Simulation summary

Compound & System & Method & Average distance between the defect C atom and 4 neighboring O atoms [Å] \\
\hline
α-quartz SiO$_2$ & carbon dopant on a silicon site (CSi), charge state 0, C2 symmetry & HSE06 at r²SCAN's lattice & 1.382 \\